DFT results

Formula & Space group & Case & Theory & Minimum K–Se interatomic distance in charge state 0 [angstrom] & Magnitude of the K displacement from its lattice site for defect charge 0 [angstrom] & Minimum K–Se interatomic distance in charge state -1 [angstrom] & Magnitude of the K displacement from its lattice site for defect charge -1 [angstrom] & Minimum K–Se interatomic distance in charge state -2 [angstrom] & Magnitude of the K displacement from its lattice site for defect charge -2 [angstrom] \\
\hline
2H-tungsten diselenide & P6$_3$/mmc & K$_\text{W}$ center & HSE06 & 2.72 & 0.31 & 2.76 & 0.09 & 2.76 & 0.04 \\